## rocksalt AsY (Fm-3m), temperature: 300, grain: 20
Boltzmann equation in r²SCAN results
mean width of the phonons, as a share of their frequency, at 300 K by the Boltzmann equation in r2SCAN: 0.33 %
share of the lattice thermal conductivity that is tunnelling between modes at 300 K by the Boltzmann equation in r2SCAN: 0.19 %

## Ca4Bi2O (I4/mmm)
Boltzmann equation in r²SCAN+rVV10 results
mean width of the phonons, as a share of their frequency, at 300 K by the Boltzmann equation in r2SCAN: 31.23 %

## AuSbSr2 (Fm-3m)
Boltzmann equation in r²SCAN results
mean width of the phonons, as a share of their frequency, at 300 K by the Boltzmann equation in r2SCAN: 18.45 %

## Ag3CsTe3 (Pm-3n)
Boltzmann equation in r²SCAN results
mean width of the phonons, as a share of their frequency, at 300 K by the Boltzmann equation in r2SCAN: 24.29 %

## Ag2Cl2I (Immm)
Boltzmann equation in r²SCAN+rVV10 results
mean width of the phonons, as a share of their frequency, at 300 K by the Boltzmann equation in r2SCAN: 7.80 %

## beta-C2O4Rb2
Boltzmann equation in r²SCAN results
mean width of the phonons, as a share of their frequency, at 300 K by the Boltzmann equation in r2SCAN: 19.51 %

## Na4Zn3S5 (Pnma)
Boltzmann equation in r²SCAN results
mean width of the phonons, as a share of their frequency, at 300 K by the Boltzmann equation in r2SCAN: 3.37 %

## Al5O12Sc3 (Ia-3d)
Boltzmann equation in r²SCAN results
mean width of the phonons, as a share of their frequency, at 300 K by the Boltzmann equation in r2SCAN: 2.60 %

## Sn2Te5 (C2/m)
Boltzmann equation in r²SCAN+rVV10 results
mean width of the phonons, as a share of their frequency, at 300 K by the Boltzmann equation in r2SCAN: 3.98 %

## Cs2Mo3O10 (C2/c)
Boltzmann equation in r²SCAN results
mean width of the phonons, as a share of their frequency, at 300 K by the Boltzmann equation in r2SCAN: 24.64 %

## Cu6Fe2S12Sn3Zn (I-4)
Boltzmann equation in r²SCAN results
mean width of the phonons, as a share of their frequency, at 300 K by the Boltzmann equation in r2SCAN: 2.57 %

## Cs5Te3 (I4/m)
Boltzmann equation in r²SCAN results
mean width of the phonons, as a share of their frequency, at 300 K by the Boltzmann equation in r2SCAN: 7.66 %

## CuHgInTe3 (C2221), temperature: 300
Boltzmann equation in r²SCAN results
mean width of the phonons, as a share of their frequency, at 300 K by the Boltzmann equation in r2SCAN: 3.25 %
share of the lattice thermal conductivity that is tunnelling between modes at 300 K by the Boltzmann equation in r2SCAN: 5.84 %

## Tl2CdGeTe4 (I-42m)
Boltzmann equation in r²SCAN results
mean width of the phonons, as a share of their frequency, at 300 K by the Boltzmann equation in r2SCAN: 13.53 %

## AgK2TaTe4 (Fddd)
Boltzmann equation in r²SCAN+rVV10 results
mean width of the phonons, as a share of their frequency, at 300 K by the Boltzmann equation in r2SCAN: 11.93 %

## ordered AgTe0.5S1.5 (Cc)
Boltzmann equation in r²SCAN+rVV10 results
mean width of the phonons, as a share of their frequency, at 300 K by the Boltzmann equation in r2SCAN: 8.45 %

## Ca5MnO6 (C2/m), temperature: 300
Boltzmann equation in r²SCAN results
mean width of the phonons, as a share of their frequency, at 300 K by the Boltzmann equation in r2SCAN: 5.77 %

## F3ISn2 (C2221)
Boltzmann equation in r²SCAN results
mean width of the phonons, as a share of their frequency, at 300 K by the Boltzmann equation in r2SCAN: 12.40 %

## cubic HgTe (F-43m), temperature: 300
Boltzmann equation in r²SCAN results
mean width of the phonons, as a share of their frequency, at 300 K by the Boltzmann equation in r2SCAN: 8.20 %

## gamma-ClCu
Boltzmann equation in r²SCAN results
mean width of the phonons, as a share of their frequency, at 300 K by the Boltzmann equation in r2SCAN: 41.81 %

## HgSe4SnTl2 (I-42m)
Boltzmann equation in r²SCAN+rVV10 results
mean width of the phonons, as a share of their frequency, at 300 K by the Boltzmann equation in r2SCAN: 11.66 %

## Se4TaTl3 (I-43m)
Boltzmann equation in r²SCAN+rVV10 results
mean width of the phonons, as a share of their frequency, at 300 K by the Boltzmann equation in r2SCAN: 15.76 %

## Ca2Mn3O8 (C2/m), temperature: 300
Boltzmann equation in r²SCAN results
mean width of the phonons, as a share of their frequency, at 300 K by the Boltzmann equation in r2SCAN: 0.90 %
share of the lattice thermal conductivity that is tunnelling between modes at 300 K by the Boltzmann equation in r2SCAN: 2.00 %

## anilite Cu7S4
Boltzmann equation in r²SCAN results
mean width of the phonons, as a share of their frequency, at 300 K by the Boltzmann equation in r2SCAN: 14.72 %

## Al4Ge5Mg2O18 (Cccm)
Boltzmann equation in r²SCAN results
mean width of the phonons, as a share of their frequency, at 300 K by the Boltzmann equation in r2SCAN: 11.78 %

## MgNiGe2O6 (R3), temperature: 300, grain: 50
Boltzmann equation in r²SCAN results
mean width of the phonons, as a share of their frequency, at 300 K by the Boltzmann equation in r2SCAN: 1.22 %
share of the lattice thermal conductivity that is tunnelling between modes at 300 K by the Boltzmann equation in r2SCAN: 1.88 %

## InLaO (P4/nmm), temperature: 300
Boltzmann equation in r²SCAN results
mean width of the phonons, as a share of their frequency, at 300 K by the Boltzmann equation in r2SCAN: 6.60 %
share of the lattice thermal conductivity that is tunnelling between modes at 300 K by the Boltzmann equation in r2SCAN: 4.00 %

## AgSeTl (Pnma)
Boltzmann equation in r²SCAN+rVV10 results
mean width of the phonons, as a share of their frequency, at 300 K by the Boltzmann equation in r2SCAN: 14.42 %

## KO7V3 (Pmmn), temperature: 300
Boltzmann equation in r²SCAN results
mean width of the phonons, as a share of their frequency, at 300 K by the Boltzmann equation in r2SCAN: 4.70 %
share of the lattice thermal conductivity that is tunnelling between modes at 300 K by the Boltzmann equation in r2SCAN: 27.00 %

## C2Ho2Te (C2/c), temperature: 300, grain: 1
Boltzmann equation in r²SCAN results
mean width of the phonons, as a share of their frequency, at 300 K by the Boltzmann equation in r2SCAN: 2.69 %
share of the lattice thermal conductivity that is tunnelling between modes at 300 K by the Boltzmann equation in r2SCAN: 5.71 %

## In3O4 (Fd-3m)
Boltzmann equation in r²SCAN results
mean width of the phonons, as a share of their frequency, at 300 K by the Boltzmann equation in r2SCAN: 14.56 %

## Bi2OSr4 (I4mm), temperature: 300
Boltzmann equation in r²SCAN results
mean width of the phonons, as a share of their frequency, at 300 K by the Boltzmann equation in r2SCAN: 8.89 %